Simulation summary

Calculations on Ga3AlPAs3 (space group R3m) with HSE06 yield a calculated Eg (direct) of 1.836 eV.